Computed values

Compound & Symmetry & Functional & Result \\
\hline
Cr3Si-type Zr$_{3}$Hg & - & DFT-r2SCAN & zz component of the Zr electric-field-gradient tensor in its principal axis system 9.95 ×10²¹ V/m²; (V$_{xx}$ − V$_{yy}$)/V$_{zz}$ at the Zr site 0.00; magnitude of e²qQ/h at the Zr site 42.3 MHz; Zr NQR frequency ν$_{NQR}$ (highest line) 12.7 MHz; zz component of the Hg electric-field-gradient tensor in its principal axis system 0.00 ×10²¹ V/m² \\
CuCrO2 & C2/m & r²SCAN+U & zz component of the Cu electric-field-gradient tensor in its principal axis system -7.97 ×10²¹ V/m²; (V$_{xx}$ − V$_{yy}$)/V$_{zz}$ at the Cu site 0.00; magnitude of e²qQ/h at the Cu site 42.4 MHz; Cu NQR frequency ν$_{NQR}$ (highest line) 21.2 MHz; zz component of the Cr electric-field-gradient tensor in its principal axis system 1.48 ×10²¹ V/m²; (V$_{xx}$ − V$_{yy}$)/V$_{zz}$ at the Cr site 0.32 \\